Simulation summary

intermetallic NbAl3 (#139), D022 structure, in biaxial tension in (001), equal strains in the plane, free along its normal by r2SCAN meta-GGA → separation of the niobium–aluminum neighbours most extended by the load when biaxially strained by 0% 2.710 Å, separation of the niobium–aluminum neighbours most extended by the load when biaxially strained by 0.8% 2.731 Å, separation of the niobium–aluminum neighbours most extended by the load when biaxially strained by 2% 2.764 Å, separation of the niobium–aluminum neighbours most extended by the load when biaxially strained by 4% 2.818 Å, separation of the niobium–aluminum neighbours most extended by the load when biaxially strained by 6% 2.872 Å, separation of the niobium–aluminum neighbours most extended by the load when biaxially strained by 8% 2.926 Å